DFT results

- RuRh5 in C2/m, monoclinic: PET-OMat-S (machine-learned potential) E_form 0.0 eV atom⁻¹